Calculations on Ga$_{2}$LuPd in Cmcm (structure optimized with r2SCAN, axes chosen so that b > c > a) with r²SCAN + Boltzmann transport with a constant mean free path (remark: this method missed its lab check) yield an apparent carrier density from the size of the mean Hall coefficient at 295 K of 1.53 ×10²² cm⁻³ and a Hall mobility at 295 K per nm of mean free path of 2.67 cm²/(V s). Calculations on vacancy-assisted Mo migration in Ta (tantalum) in Im$\bar{3}$m (Ta-site substitutional–vacancy pair, vacancy also on the Ta site) with DFT-r2SCAN (remark: this method missed its lab check on differences between solutes) yield an activation energy of diffusion with equilibrium vacancies of 4.40 eV and an activation energy of diffusion at a fixed vacancy concentration of 1.23 eV.